GeTa2O6 in C2/c | r2SCAN, for its lowest face | surface energy: 0.38 J/m² | ionisation energy of the face: 6.26 eV
cubic W5Nb4 in Im-3m | r2SCAN, for its lowest face | surface energy: 2.83 J/m² | work function: 4.58 eV
triclinic Zr13N15 in P-1 | r2SCAN, for its lowest face | surface energy: 1.41 J/m² | work function: 2.32 eV
rock salt zirconium nitride in Fm-3m | PBEsol, for its lowest face | surface energy: 1.63 J/m² | work function: 2.33 eV [measured: work function = 3.9 eV]
tetragonal Sc7As3Se in P4/nmm | r2SCAN, for its lowest face | surface energy: 0.42 J/m² | work function: 3.34 eV
rhombohedral Sn2Cu4I in R-3m | r2SCAN+rVV10, for its lowest face | surface energy: 0.35 J/m² | work function: 5.33 eV
rhombohedral Ac2TeSe in R-3m | r2SCAN+rVV10, for its lowest face | surface energy: 0.64 J/m² | work function: 2.33 eV
monoclinic V3ScO9 in C2/m | r2SCAN+U, for its lowest face | surface energy: 0.54 J/m² | ionisation energy of the face: 7.48 eV
orthorhombic Ga24Th10RbCs4 in Pmm2 | r2SCAN+rVV10, for its lowest face | surface energy: 0.11 J/m² | work function: 1.98 eV
MnAl2Si in P4/nmm | r2SCAN, for its lowest face | surface energy: 1.06 J/m² | work function: 4.07 eV
CsRbNi9In11 in R3m | r2SCAN+rVV10, for its lowest face | surface energy: 0.12 J/m²
tetragonal Sc7NaN7 in P4/mmm | PBEsol, for its lowest face | surface energy: 0.23 J/m² | work function: 3.49 eV
monoclinic ThCr4La11N20 in C2 | r2SCAN, for its lowest face | surface energy: 1.17 J/m² | work function: 1.42 eV
tetragonal Pd2Zr2Sc in I4/mmm | r2SCAN, for its lowest face | surface energy: 1.47 J/m² | work function: 3.78 eV
tetragonal Al10Rb11Si10 in I4/m | r2SCAN+rVV10, for its lowest face | surface energy: 0.07 J/m²
ThO in Fm-3m | r2SCAN+rVV10, for its lowest face | surface energy: 1.45 J/m² | work function: 3.48 eV
rhombohedral Sn6In4Zn2Ba7Br2 in R-3m | r2SCAN+rVV10, for its lowest face | surface energy: 0.14 J/m² | work function: 4.00 eV
monoclinic Hf12Sc16CsB6S24 in P2/m | r2SCAN+rVV10, for its lowest face | surface energy: 0.30 J/m²
monoclinic Sn2W12Ta18Cs3Sb4 in C2/m | r2SCAN+rVV10, for its lowest face | surface energy: 0.13 J/m² | work function: 2.01 eV
orthorhombic Ag2Ba3O5 in Pbca | r2SCAN, for its lowest face | surface energy: 0.54 J/m² | ionisation energy of the face: 4.37 eV
hexagonal PbCa2F6 in P-6 | r2SCAN+rVV10, for its lowest face | surface energy: 0.67 J/m²
tetragonal W18Ta4SbP in P4mm | PBEsol, for its lowest face | surface energy: 0.40 J/m² | work function: 4.65 eV
orthorhombic InMoNbB2 in Immm | r2SCAN+rVV10, for its lowest face | surface energy: 0.37 J/m² | work function: 4.28 eV
tetragonal PbNi14Nb4Sb2 in I4/mmm | r2SCAN, for its lowest face | surface energy: 0.26 J/m² | work function: 4.09 eV